AgGa$_7$ in Fm$\bar{3}$m, cubic, neutral C at an interstitial site (C$_\text{i}$), Ga-rich limit, 32-atom supercell by LDA (remark: doubtful: it includes the strain energy of another functional's geometry) → formation enthalpy 2.41 eV
BaSc$_2$Se$_4$O$_{12}$ in P$\bar{1}$, triclinic, neutral interstitial Se (Se$_\text{i}$), 38-atom cell, μ$_i$ = μ$_i$(pure element) by r²SCAN → formation enthalpy 2.49 eV
AuCuIn$_2$Sn$_4$ in P3m1, trigonal, neutral vacancy on the Sn sublattice (VSn) (next to 3 Au and 3 Cu), 32-atom cell, μ$_i$ = μ$_i$(pure element) by r2SCAN+SOC (remark: doubtful) → formation enthalpy 1.10 eV
CrTe$_2$I in C2/m, monoclinic, neutral I-on-Te antisite defect (ITe) (next to 1 Cr and 2 Te), 24-atom cell, μ$_i$ = μ$_i$(pure element) by rVV10 → formation enthalpy -0.06 eV